DFT results

- monoclinic HfZrSe2Te2 (C2/m), free-standing 2D crystal, 1-layer-thick film: r2SCAN+rVV10 calculated VBM–CBM gap 0.0 eV